Calculations on Al-site Nb (Nb_Al) in purple plague (AuAl₂) (space group Fm3̄m, #225) (chemical potentials bounded by the elemental phases or spontaneous vacancy formation, competing compounds not considered) with RPBE on r2SCAN geometries (remark: not checked against measurements) yield a solution energy (Au-rich, Nb from bulk Nb) of 1.09 eV and a solution energy (Al-rich, Nb from bulk Nb) of 1.72 eV.
Calculations on C-site Sb (Sb_C) in Ta₂AlC (space group P6₃/mmc, #194) with PBEsol on r2SCAN geometries (remark: not checked against measurements) yield a solution energy (against bulk Sb and diamond) of 8.77 eV.
With optB86b-vdW on r2SCAN geometries, we obtain for Os in an interstitial position (Osᵢ) in tungsten disilicide (WSi₂) (space group I4/mmm, #139) (remark: not checked against measurements; may not be converged with the cell's size) a solution energy (against bulk Os) of 6.01 eV.
With RPBE on r2SCAN geometries, we obtain for Ru on Si's site in NbSi2 (space group P6222) (rich limits set by the pure elements or spontaneous vacancies, ignoring other compounds) (remark: not checked against measurements) a solution energy (Nb-rich, Ru from bulk Ru) of 0.96 eV and a solution energy (Si-rich, Ru from bulk Ru) of 1.75 eV.